Calculated properties

[r²SCAN+rVV10] isolated slab with 16 metal-atom layers built from bulk P21/c HfO2 in the (-101) orientation, bare (remark: not checked against measurements): surface stress f along the 5.18 Å cell axis (f > 0 for tension) = -2.21 N/m, tension-positive surface stress at right angles to the cell's 5.18 Å side = 5.53 N/m, shear surface stress along the 5.18 Å cell edge (absolute value) = 0.01 N/m
[r²SCAN+rVV10] freestanding Hf0.5Zr0.5O2 membrane with (100) faces and 8 cation layers, derived from the tetragonal P42/nmc polymorph, indexed on a 3.6 × 3.6 × 5.2 Å cell, Hf and Zr in alternate planes, with 5 H2O taken up on each face per 37 Å² cell (remark: not checked against measurements): surface stress f along the 5.18 Å cell axis (f > 0 for tension) = -1.40 N/m, tension-positive surface stress at right angles to the cell's 5.18 Å side = 2.28 N/m, shear surface stress along the 5.18 Å cell edge (absolute value) = 0.23 N/m